First-principles data

r²SCAN+rVV10 on r²SCAN geometries run on ZrN (zirconium nitride) in Fm-3m, decohesion between adjacent (111) planes, separated into stepped faces in a 6.49 Å by 6.49 Å, 60° simulation cell (remark: not checked against measurements; r2SCAN probably overstates the clean faces' magnetism) finished: relaxed cleavage energy (sum over both faces, most stable structure found in r2SCAN) = 5.78 J m-2
r²SCAN+rVV10 run on a-InGaZnO4 with 6.9 surface OH sites per nm², band of the C-C stretch of CH3 bonded to C (mixed with the rock of CH3 bonded to C; the higher in wavenumber of 2 such; one mode per cell) at the reacting site before the step O-AlMe(OiPr)* + H2O → O-Al(OH)(OiPr)* + CH4 (earlier: AlMe2(OiPr) monomer binds at O-H and loses Me as CH4), cell area 1.2 nm² (remark: such values missed their lab check in r2SCAN+rVV10; one small patch, and a learned potential made the glass) finished: band position (harmonic approximation) = 1161 cm⁻¹, harmonic frequency ω of the deuterated analog (D for H) = 922 cm⁻¹
r²SCAN+rVV10 run on Ca adatom on free-standing O-doped 1H-MoSe2 monolayer (one upper-face Se replaced by O), adsorption from the upper side, relaxed finished: net Bader charge of Ca = 1.55 e, Hirshfeld-partitioned spin magnetization on Ca = 0.00 μ_B, total magnetic moment = 2 μ_B, minimum Ca–O distance = 2.07 Å, minimum Ca–Se distance = 2.87 Å, minimum Ca–Mo distance = 3.32 Å
r²SCAN-D4/SMD//B3LYP-D4 with 12 explicit outer waters run on the aqueous equilibrium [B(C2H3O2)(OH)2] + C2H4O2 ⇌ [B(C2H3O2)2(OH)(H2O)], ligand, in any protonation state: acetate (remark: not checked against measurements, and ωB97M-V/SMD's mean absolute error on binding constants is 2.5 log units) finished: decimal logarithm of the equilibrium constant K at 25 °C = 0.4